DFT results

crystal & space group & case & functional & result \\
\hline
alpha-Al2O3 & R-3c & Ta on Al's site, charge +1, spin 1/2, about C1 symmetry & DD-PBE0 on HSE06 geometries & spin population summed over all Al atoms 0.03 electrons; spin population summed over all O atoms 0.25 electrons; spin population summed over all Ta atoms 0.72 electrons \\
wurtzite AlN & - & vacancy–Sc complex (V$_{N}$–Sc$_{Al}$), charge -1, spin 1, about Cs symmetry & PBEsol on HSE06 geometries & spin population summed over all Al atoms 0.92 electrons; spin population summed over all N atoms 0.45 electrons; spin population summed over all Sc atoms 0.63 electrons \\